* aktashite (Hg3Cu6As4S12), neutral mercury antisite on the arsenic site (site 2 of 2), 25-atom cell, from the pure elements: r2SCAN (remark: doubtful: it includes the strain energy of another functional's geometry) energy of formation 1.1 eV